{"formula": "hydroxylated α-Al2O3(0001), with 15.3 bridging OH per nm²", "case": "gain peak (mostly the bend of OH bonded to two Al and Ti; the lower in wavenumber of 2 such) in the infrared difference spectrum (after less before, reacting groups only, field normal to the surface, 20 cm-1 line width) of the step O-SiMe3* + TiCl4 → O-TiCl3* + SiMe3Cl (earlier: SiMe3(NMe2) binds at O-H and loses NMe2 as HNMe2), 1.4 nm² cell", "xc": "r2SCAN+rVV10", "remark": "not checked against measurements; the product may have lower forms", "infrared intensity gained (per cell, as that of one line of the same height) [km/mol]": 49}